At the r²SCAN level, the strontium beryllium oxide SrBe<sub>3</sub>O<sub>4</sub> (space group No. 146) shows a static k value of 8.3. According to r2SCAN+rVV10, the calcium cadmium antimonide CaCd<sub>2</sub>Sb<sub>2</sub> (space group No. 164) has a static k value of 21.9. At the r2SCAN+rVV10 level, K1 S2 Sb1 (space group No. 15) shows a static k value of 15.4. According to r2SCAN+rVV10, the potassium silver bromide K<sub>3</sub>AgBr<sub>4</sub> (space group No. 160) has a static k value of 4.7. According to r²SCAN, C2 Ca1 N2 S2 (space group No. 15) has a static k value of 7.5. At the r²SCAN level, the cesium silver tantalum oxide CsAgTa<sub>2</sub>O<sub>6</sub> (space group No. 160) shows a static k value of 51.7. According to r2SCAN+rVV10, Cs1 I1 O6 Sb4 (space group No. 191) has a static k value of 9.2. At the r²SCAN level, the thallium calcium bromide TlCaBr<sub>3</sub> (space group No. 63) shows a static k value of 11.6. At the r²SCAN level, Ag1 C4 N3 (space group No. 43) shows a static k value of 4.9. According to GGA-PBEsol, PaO(IO4) (space group Pna21) has a static k value of 40.0. At the r²SCAN level, the copper vanadium selenide Cu<sub>3</sub>VSe<sub>4</sub> (space group No. 31) shows a static k value of 11.5. At the r²SCAN level, Ba3O2Te (space group Immm) shows a static k value of 20.8. At the HSE level, the rubidium lanthanum oxide RbLaO<sub>2</sub> (space group No. 166) shows a static k value of 19.6. At the r2SCAN+rVV10 level, double perovskite Ba<sub>2</sub>YSbO<sub>6</sub> shows a static k value of 20.6. In experiments on Ba2YSbO6 (Fm-3m), the static permittivity is 25 (cubic). At the r²SCAN level, the strontium tungsten oxide Sr<sub>3</sub>WO<sub>6</sub> (space group No. 148) shows a static k value of 27.8. According to r2SCAN+D4, Br1 Cd2 Cl4 Li1 (space group No. 160) has a static k value of 7.2. According to r²SCAN, SiN2 (space group Pa-3) has a static k value of 10.7. According to r2SCAN+rVV10, alpha-SnS (space group Pnma) has a static k value of 28.6. Experiment gives it a static permittivity of 32 (orthorhombic, distorted NaCl). At the r²SCAN level, F8 Ge1 Pb2 (space group No. 12) shows a static k value of 13.6. At the HSE level, Ba2BiSbO6 (space group R-3) shows a static k value of 33.3. According to r²SCAN, BaRe2O8 (space group I4/m) has a static k value of 4.5. According to r²SCAN, the bismuth zinc palladium oxide Bi<sub>2</sub>ZnPdO<sub>6</sub> (space group No. 14) has a static k value of 34.7. According to r²SCAN, Cl2 Hg3 Se2 (space group No. 199) has a static k value of 16.7. At the r2SCAN+rVV10 level, the bismuth rhenium oxide Bi<sub>4</sub>Re<sub>2</sub>O<sub>13</sub> (space group No. 7) shows a static k value of 13.2.